First-principles data

Task: estimate the r2SCAN+U result for the cesium manganese tin oxide Cs2MnSn3O8 [R3m, No. 160].
Answer: electrons per atom (filled shells, Sn 5p) 0.9, band centre from the valence band top (filled shells, Sn 5p) -5.00 eV, electrons per atom (filled shells, O 2p) 5.1 and band centre from the valence band top (filled shells, O 2p) -3.56 eV

Task: estimate the r2SCAN meta-GGA result for La2MgPt4Sn3 intermetallic [P-4m2, No. 115].
Answer: wavelength (dip in reflectance) 420 nm and reflectance (dip in reflectance) 34 %

Q: What does r2SCAN meta-GGA give for TbOs2 intermetallic [P6_3/mmc, No. 194]?
A: The states at the Fermi level is 0.99 per eV per atom.

Q: What does r2SCAN meta-GGA give for Sr2Pd6SiP [R-3m, No. 166]?
A: The mean Bader charge (Sr) is 1.45 e, the mean Bader charge (Pd) is -0.55 e, the mean Bader charge (Si) is 0.68 e and the mean Bader charge (P) is -0.27 e.

Q: What does r2SCAN meta-GGA give for Ti5In4Ga intermetallic [P4/mmm, No. 123]?
A: The magnetic moment is 0.00 μB per atom.

Task: estimate the r2SCAN+U shifted to the HSE06 gap result for the bismuth manganese niobium oxide BiMnNbO5 [P-1, No. 2].
Answer: refractive index at long wavelengths 2.08, electronic permittivity 4.34, refractive index at 589 nm 2.15, birefringence at long wavelengths 0.062, birefringence at 589 nm 0.068 and Abbe number 23

Task: estimate the r2SCAN meta-GGA result for Zr6VRu5 intermetallic [Immm, No. 71].
Answer: states at the Fermi level 0.34 per eV per atom

Task: estimate the r2SCAN shifted to the HSE06 gap result for Na2ZnB6O11 [C2/c, No. 15].
Answer: onset of direct absorption at 1 per μm 7.09 eV, calculated onset above band gap 0.38 eV, onset of direct absorption at 10 per μm 8.05 eV, direct absorption at 589 nm 0.00 per μm and efficiency of an ideal solar cell 0.5 μm thick by direct absorption 0.0 %

Task: estimate the r2SCAN meta-GGA result for NdAgPb intermetallic [P6_3mc, No. 186] (remark: 4f levels left out).
Answer: calculated band gap with spin-orbit coupling 0.00 eV

Task: estimate the HSE06 hybrid DFT result for Ba3O2(AsO4) [Cmc2_1, No. 36].
Answer: calculated band gap 1.15 eV

Q: What does r2SCAN meta-GGA give for La3RhAg intermetallic [Cmcm, No. 63]?
A: The mean Bader charge (La) is 1.08 e, the mean Bader charge (Rh) is -1.85 e and the mean Bader charge (Ag) is -1.38 e.

Task: estimate the r2SCAN meta-GGA result for Ho2O2(CN2) [P-3m1, No. 164].
Answer: mean Bader basin volume (Ho) 13.4 Å³, mean Bader basin volume (C) 7.4 Å³, mean Bader basin volume (O) 13.1 Å³ and mean Bader basin volume (N) 17.5 Å³

Task: estimate the r2SCAN meta-GGA result for molybdenum sesquisulfide [P2_1/m, No. 11].
Answer: wavelength (dip in reflectance) 390 nm and reflectance (dip in reflectance) 38 %

Task: estimate the r2SCAN meta-GGA result for the lithium zinc silicide Li2ZnSi [P6_3/mmc, No. 194].
Answer: unscreened plasma energy of free electrons 2.95 eV, least unscreened plasma energy over polarisations 1.72 eV, lowest plasmon 0.89 eV, width of clear window above plasmon 0.25 eV, sunlight absorbed by an opaque piece 62 % and daylight through a 10 nm film 35 %

Task: estimate the r2SCAN meta-GGA result for Li2Ba6Pb3(P4O13)2(P2O7)2 [P-1, No. 2].
Answer: electrons per atom (filled shells, Ba 5p) 5.9, band centre from the valence band top (filled shells, Ba 5p) -10.26 eV, electrons per atom (filled shells, Pb 6s) 1.9, band centre from the valence band top (filled shells, Pb 6s) -4.95 eV, electrons per atom (filled shells, Pb 6p) 0.8 and band centre from the valence band top (filled shells, Pb 6p) -3.54 eV

Task: estimate the r2SCAN meta-GGA result for Zr2TiNi2Pd2As4 [Pm, No. 6].
Answer: elastic constant (C11) 200 GPa, elastic constant (C12) 107 GPa, elastic constant (C13) 92.2 GPa, elastic constant (C22) 205 GPa, elastic constant (C23) 104 GPa and elastic constant (C33) 263 GPa

Q: What does r2SCAN+rVV10 give for the potassium nickel telluride K2Ni3Te4 [Fmmm, No. 69]?
A: The calculated band gap is 0.16 eV.

Q: What does r2SCAN meta-GGA give for FeCu3Al4 intermetallic [P4/mmm, No. 123]?
A: The resistivity times mean free path along worst axis is 51.1 ×10⁻¹⁶ Ω m².

Task: estimate the r2SCAN meta-GGA result for Sr2Cu4InGa3 intermetallic [P-4m2, No. 115].
Answer: plasma frequency 5.12 eV, rms Fermi velocity 6.60 ×10⁵ m/s, resistivity times mean free path 13.1 ×10⁻¹⁶ Ω m², lowest plasma frequency 3.62 eV, highest plasma frequency 5.73 eV and resistivity times mean free path along best axis 10.5 ×10⁻¹⁶ Ω m²

Q: What does r2SCAN+U give for the sodium thallium uranium chloride NaTlUCl6 [P-31c, No. 163]?
A: The field gradient Vzz (Cl) is 4.00 ×10²¹ V/m², the field gradient's asymmetry (Cl) is 0.62, the quadrupole coupling size (Cl) is 7.89 MHz and the highest NQR line (Cl) is 4.19 MHz.

Q: What does r2SCAN with spin–orbit coupling give for the silver rhodium fluoride AgRhF4 [P2_1/c, No. 14]?
A: The valence spin splitting is 0.00 meV, the valence spin splitting coefficient α is 0.00 eV Å, the conduction spin splitting is 0.00 meV and the conduction spin splitting coefficient α is 0.00 eV Å.

Task: estimate the r2SCAN+rVV10 result for the rubidium lithium neptunium bromide RbLiNpBr6 [P-31c, No. 163].
Answer: electron mass (in the ab plane) 34 m_e

Q: What does r2SCAN+rVV10 give for CuN4O10 [P2_1/m, No. 11]?
A: The electron mass within layers is 21 m_e, the electron density of states mass is 15 m_e, the effective density of conduction states at 300 K is 1.5e+21 per cm³, the distance to the next conduction band of its spin is 0.18 eV, the hole mass is 22 m_e and the hole mass within layers is 16 m_e.

Q: What does r2SCAN+U give for manganese(III) hydrogen pyrophosphate [P2_1/c, No. 14]?
A: The mean Bader basin volume (Mn) is 8.0 Å³, the mean Bader basin volume (H) is 1.2 Å³, the mean Bader basin volume (P) is 2.8 Å³ and the mean Bader basin volume (O) is 15.5 Å³.

Q: What does r2SCAN meta-GGA give for the sodium cadmium aluminum fluoride NaCdAlF6 [Pnma, No. 62]?
A: The bulk over shear modulus is 2.29, the longitudinal sound speed is 5.01 km/s, the transverse sound speed is 2.63 km/s, the mean sound speed is 2.94 km/s, the Debye temperature is 378 K and the minimum lattice thermal conductivity is 1.1 W/(m K).

Task: estimate the r2SCAN+rVV10 shifted to the HSE06 gap result for Hg2SiSe4 [I-4, No. 82].
Answer: calculated onset above band gap 0.11 eV, onset of direct absorption at 10 per μm 2.64 eV, direct absorption at 589 nm 3.8 per μm and efficiency of an ideal solar cell 0.5 μm thick by direct absorption 25.3 %

Task: estimate the r2SCAN meta-GGA result for the lanthanum ruthenium platinum germanide La2Ru3PtGe4 [P-4m2, No. 115].
Answer: plasma frequency 3.29 eV, rms Fermi velocity 4.26 ×10⁵ m/s, resistivity times mean free path 20.8 ×10⁻¹⁶ Ω m², lowest plasma frequency 2.68 eV, highest plasma frequency 4.25 eV and resistivity times mean free path along best axis 14.0 ×10⁻¹⁶ Ω m²

Task: estimate the r2SCAN meta-GGA result for HfTiCAs [P6_3mc, No. 186].
Answer: reflectance (450 nm) 42 %, reflectance (550 nm) 43 %, reflectance (633 nm) 42 % and reflectance (650 nm) 43 %

Q: What does r2SCAN+rVV10 give for the lead gadolinium silver selenide PbGdAgSe3 [P2_1/m, No. 11]?
A: The mean Bader charge (Ag) is 0.17 e, the mean Bader charge (Pb) is 1.04 e, the mean Bader charge (Gd) is 1.83 e and the mean Bader charge (Se) is -1.01 e.

Task: estimate the r2SCAN shifted to the HSE06 gap result for the cesium copper hafnium sulfide CsCuHfS3 [Cmcm, No. 63].
Answer: refractive index at long wavelengths 2.50, electronic permittivity 6.26, refractive index at 589 nm 2.72, birefringence at long wavelengths 0.340, birefringence at 589 nm 0.527 and onset of direct absorption at 1 per μm 1.71 eV

Task: estimate the r2SCAN+rVV10 result for the rubidium silver zirconium selenide Rb2Ag2ZrSe4 [C222, No. 21].
Answer: electrons per atom (filled shells, Rb 4p) 6.0, band centre from the valence band top (filled shells, Rb 4p) -10.96 eV, electrons per atom (filled shells, Ag 4d) 9.8, band centre from the valence band top (filled shells, Ag 4d) -3.59 eV, electrons per atom (filled shells, Zr 4d) 2.9 and electrons per atom (filled shells, Se 4p) 4.8

Q: What does r2SCAN meta-GGA give for Ir3PtGa4 intermetallic [P4/mmm, No. 123]?
A: The states at the Fermi level is 0.22 per eV per atom.